We ran PET-MAD-S 1.6 (machine-learned potential) on titanium at the scandium position (TiSc) in ordered Sc0.8Al0.2N [No. 87] (1 in every 12 substituted) and found that its ΔE_sub is 0.40 eV.

We ran GAM on ScPO4 [Cmcm] and found that its G_VRH is 60.37 GPa, its VRH Young's modulus is 148.7 GPa, its Voigt-Reuss-Hill Poisson ratio ν_VRH is 0.232, its polycrystalline longitudinal sound velocity is 7.389 km s⁻¹, its polycrystalline transverse sound velocity is 4.367 km s⁻¹ and its θD from the mean sound velocity is 625.1 K.

When ordered Cs0.5K0.5CdSb [No. 164] is calculated with DFT-r2SCAN, the electron effective mass is 0.04 m_e.

We ran r2SCAN+D3(BJ) on the (001) surface of magnesium metatitanate [No. 2] (film thickness 10.1 Å) and found that its conduction band minimum below the vacuum level is 3.38 eV.

We ran SG4 on the (001) surface of TaPt8 [No. 139] (film thickness 7.8 Å) and found that its N(E) within ~0.2 eV of EF is 1.077 states/eV per atom.

When Ta2Al [No. 140] is calculated with DFT-HSE06 (remark: doubtful: it includes the strain energy of another functional's geometry), the formation energy per atom is -0.24 eV/atom. When Ta2Al (P42/mnm) is measured, the formation enthalpy is -34.2 kJ/mol (298 K, Knudsen effusion mass spectrometry).

When MgNi4As2 [No. 136] is calculated with SevenNet-l3i5 (machine-learned potential), the elastic modulus C44 is 40.62 GPa, the Voigt-Reuss-Hill Poisson ratio ν_VRH is 0.397, the polycrystalline longitudinal sound velocity is 4.854 km s⁻¹, the polycrystalline transverse sound velocity is 2.006 km s⁻¹ and the θD from the mean sound velocity is 283.4 K.

We ran DFT-PBEsol on Ta4Mo5 [I4/mmm] and found that its mean atomic volume is 16.2 Å³ per atom.

We ran DFT-r2SCAN on a neutral vacancy on the vanadium sublattice (v_V) in V2W2CN3 [No. 42] (24-atom simulation cell, with respect to the elemental phases) and found that its defect formation enthalpy ΔHf is 4.21 eV.

We ran PET-OMAD-S (machine-learned potential) on the (110) surface of Hf3RuCu2 [P4/mmm] (9.1 Å film) and found that its γ_surf is 1.74 J m-2.

We ran PBEsol+DMFT on Co2BiO6 [No. 162] and found that its maximum long-time d-shell magnetic moment in the paramagnetic phase is 0.483 Bohr magnetons and its largest instantaneous d-electron local moment is 1.457 Bohr magnetons.

When the (110) surface of TiRhCu [I4mm] (6.7 Å film) is calculated with DFT-r2SCAN, the γ_surf is 1.94 J m-2.

When Fe2PdMn6 [No. 12] is calculated with PBEsol+DMFT (remark: not the ground state), the maximum long-time d-shell magnetic moment in the paramagnetic phase is 1.758 Bohr magnetons, the largest instantaneous d-electron local moment is 2.631 Bohr magnetons and the quasiparticle mass enhancement is 2.563.

When a neutral vacancy on the germanium sublattice (VGe) in Nb5BGe3 [No. 193] (36-atom host supercell) is calculated with DFT-PBEsol, the N(E) within ~0.4 eV of EF is 0.498 states/eV per atom.

We ran PBEsol+DMFT on the (110) surface of ScTiCu4Al2 [No. 141] (film thickness 6.4 Å) and found that its maximum long-time d-shell magnetic moment in the paramagnetic phase is 0.372 Bohr magnetons, its largest instantaneous d-electron local moment is 1.721 Bohr magnetons and its quasiparticle mass enhancement is 1.149.

We ran LAK on a neutral vacancy on the aluminum sublattice (VAl) (12-fold site) in FeAl2 [No. 227] (24-atom host supercell) and found that its N(E) within ~0.4 eV of EF is 0.673 states/eV per atom.

We ran DFT-PBEsol on a neutral P vacancy (next to 5 Re) in Re3P4 [P-1] (35-atom cell, Re-rich) and found that its defect formation enthalpy ΔHf is 2.47 eV.

When orthorhombic ruthenium diboride is calculated with MS0, the N(E) within ~0.2 eV of EF is 0.180 states/eV per atom.

When potassium at the lanthanum position (KLa) (15-fold site) in La3Cu [No. 62] (1 in every 24 substituted) is calculated with BEEF-vdW (remark: doubtful: it includes the strain energy of another functional's geometry), the ΔE_sub is 1.47 eV.

When Ba6Au3Sb2As [No. 71] is calculated with PBE0-1/3, the K0 is 35 GPa.

When the (001) surface of HgS [Pmmn] (12.4 Å film) is calculated with DFT-r2SCAN, the mean NN distance is 2.447 Å, the height difference between the highest and lowest nuclei in the film is 11.10 Å and the smallest interatomic separation is 2.320 Å.

When CaFeGe2O6 [C2/c] is calculated with PET-OMat-S (machine-learned potential), the K0 is 88 GPa.

When a neutral vacancy on the zinc sublattice (VZn) in Rb2CdZn2S4 [No. 12] (36-atom host supercell) is calculated with DD-r2SCANH (remark: doubtful), the calculated largest spacing between adjacent energy levels near the Fermi level is 2.958 eV, the M_tot per cell is 2 Bohr magnetons and the largest local spin magnetic moment μ_spin is 0.329 Bohr magnetons.

We ran DFT-r2SCAN on hafnium at the tantalum position (HfTa) in TaPd2 [No. 71] (1 in every 9 substituted) and found that its N(E) within ~0.4 eV of EF is 0.554 states/eV per atom.